First-principles data

Task: estimate the r²SCAN+rVV10 result for ScZnKCl6 in No. 163.
Answer: formation energy -2.1 eV atom⁻¹

Q: What does r2SCAN give for In4Y3La in No. 51?
A: The formation energy is -0.6 eV atom⁻¹.

Task: estimate the r²SCAN+rVV10 result for BiCa2SrP in No. 123.
Answer: formation energy -1.1 eV atom⁻¹

Q: What does r2SCAN give for GaMn4Ti3 in No. 123?
A: The formation energy is -0.2 eV atom⁻¹.

Task: estimate the r²SCAN+rVV10 result for Bi2Mg in No. 139.
Answer: formation energy 0.0 eV atom⁻¹

Q: What does r²SCAN+U give for K4Na2FeH3F12 in No. 3?
A: The formation energy is -2.7 eV atom⁻¹.

Q: What does r2SCAN give for Zn2BeWN4 in Pmn21?
A: The formation energy is -0.6 eV atom⁻¹.

Task: estimate the r2SCAN result for RuCoHfSc in No. 99.
Answer: formation energy -0.6 eV atom⁻¹